Calculated properties

Crystal & Case & Theory & Minimum Ag–Mo separation [Å] & Q$_{Bader}$ of solute Ag [e] & Grain boundary expansion relative to the clean boundary, measured along the boundary normal [Å] \\
\hline
Ag solute at a symmetric Σ11 (113)/[1$\bar{1}$0] tilt boundary in BCC Mo & substituting for Mo, 1.01 solute atoms per nm² & r2SCAN & 2.81 & -0.35 & 0.02 \\